Computed values

crystal  symmetry  system  functional  remark  result
wurtzite AlN  P63mc, #186  Ca substitutional on Al, charge +1, spin 1, about Cs symmetry, nucleus: Al with 4 N at 1.86 to 1.91 Å, 1.91 Å from the atom with the most spin, mean of 2 alike  HSE06  -  quadrupole coupling eQVzz/h of ²⁷Al 6.59 MHz; field-gradient asymmetry η 0.50; net spin on the atom (in its Voronoi cell) -0.004 electrons; net s spin on the atom (in its PAW sphere) -0.003 electrons; net p spin on the atom (in its PAW sphere) -0.006 electrons; net d spin on the atom (in its PAW sphere) 0.003 electrons
α-Al2O3  -  interstitial Ir atom, charge 0, spin 1/2, about C1 symmetry, nucleus: Al with 5 O at 1.80 to 2.02 Å, 2.4 Å from the atom with the most spin  r2SCAN on HSE06 geometries  this charge is never the stable one; the sign means little, as η is near 1  quadrupole coupling eQVzz/h of ²⁷Al 6.89 MHz